{"compound": "(Mg_Al + Hf_Al) pair at the 180° (213̄0) DW in wz-AlN", "system": "IDB* structure, kink-kink separation 2.5 cells, kink-mediated wall motion using the existing kinks, charge q = 0, defect at (0.333, 0.667, 0) + (-0.667, -0.333, 0) in nonpolar-parent fractional coordinates, areal density 1/(82 Å²) on the wall", "method": "r²SCAN+rVV10", "shortest bond of Hf (in its preferred domain) [Å]": 1.97, "Bader charge of Hf (in its preferred domain) [e]": 2.32}